DFT results

orthorhombic YAl<sub>2</sub>N<sub>3</sub> in No. 36, uniaxially strained by +2% along [010]
functional: HSE06@PBE
theoretical bandgap: 3.68 eV